crystal, symmetry, system, experiment, functional, remark, surface energy γ [J/m²]
(111)-oriented NiSi2 surface, "Fm-3m, No. 225", 12.4-Å-thick slab, -, DFT (LDA), doubtful: it includes the strain energy of another functional's geometry, 1.3
(110)-oriented L10 NiFe surface, -, 10.5-Å-thick slab, -, DFT (PBEsol), -, 2.8
(001)-oriented HfNi4As2 surface, "P42/mnm, No. 136", 3.8-Å-thick slab, -, r2SCAN+rVV10, doubtful: it includes the strain energy of another functional's geometry, 1.8
In2Al3P3As2, R3m, "(11-20) surface, 4.0 Å film", -, PET-MAD-S 1.6 (machine-learned potential), -, 0.6
(10-10)-oriented MgTe surface, "P6422, No. 181", 14.2-Å-thick slab, -, PET-OMAD-S (machine-learned potential), -, 0.4
(11-20)-oriented ordered Sc0.5In0.5N surface, "P3m1, No. 156", 5.3-Å-thick slab, -, MACE-MPA-0+D3(BJ) (machine-learned potential), -, 1.7
(010)-oriented orthorhombic InS surface, "Pnnm, No. 58", 21.4-Å-thick slab, -, DFT (PBEsol), -, 0.8
(001)-oriented ordered Ge0.5Si0.5O2 surface, "P21/c, No. 14", 9.4-Å-thick slab, -, PBE+D3(BJ), doubtful: it includes the strain energy of another functional's geometry, 1.9
(001)-oriented ordered Zr0.5Ti0.5N surface, "Pmmn, No. 59", 12.4-Å-thick slab, -, PET-OMAD-S (machine-learned potential), -, 2.8
(0001)-oriented Zr3N2 surface, "R-3c, No. 167", 5.2-Å-thick slab, -, DFT (PBE), -, 2.3
(10-10)-oriented InBi surface, "P63/mmc, No. 194", 14.4-Å-thick slab, -, PBE+D3(BJ), doubtful: it includes the strain energy of another functional's geometry, 0.5
(11-20)-oriented ordered Ta0.25Nb0.75N surface, "P-6m2, No. 187", 5.9-Å-thick slab, -, SevenNet-0 (machine-learned potential), -, 1.5
Ga2AlP3, P3m1, "(11-20) surface, 3.8 Å film", -, PW91, doubtful: it includes the strain energy of another functional's geometry, 0.6
(110)-oriented rocksalt KH surface, -, 11.9-Å-thick slab, -, LDA (VWN), doubtful: it includes the strain energy of another functional's geometry, 0.4
(110)-oriented CsCl-type FeCo surface, -, 9.9-Å-thick slab, -, DFT (PBEsol), -, 2.7
(110)-oriented fct FePt surface, -, 9.5-Å-thick slab, -, DFT (PBE), doubtful: it includes the strain energy of another functional's geometry, 2.1
(001)-oriented C38-type MnAlGe surface, -, 5.8-Å-thick slab, -, DFT (PBEsol), -, 1.4
(100)-oriented ferroelectric orthorhombic ZrO2 surface, -, 10.5-Å-thick slab, "ZrO2 (monoclinic, P21/c): mean surface energy 3.4 J/m² (surface enthalpy, anhydrous surface, averaged over facets, calorimetry on nanoparticles)", PW91, doubtful: it includes the strain energy of another functional's geometry, 1.2
PtCu, P-6m2, "(11-20) surface, 6.8 Å film", -, EAM (force field), -, 2.6
(11-20)-oriented CoAuSi4 surface, "R-3m, No. 166", 3.9-Å-thick slab, -, DFT (LDA), doubtful: it includes the strain energy of another functional's geometry, 1.4
(110)-oriented δ′-Ti2N surface, -, 7.3-Å-thick slab, -, SevenNet-l3i5 (machine-learned potential), -, 2.0
(110)-oriented cubic CdTe surface, -, 11.5-Å-thick slab, -, PET-MAD-S 1.6 (machine-learned potential), -, 0.3
(11-20)-oriented Ga2AlP2As surface, "P3m1, No. 156", 7.8-Å-thick slab, -, DFT (PBEsol), -, 0.8
(001)-oriented LiCoAs surface, "P4/nmm, No. 129", 6.1-Å-thick slab, -, DFT (LDA), doubtful: it includes the strain energy of another functional's geometry, 0.6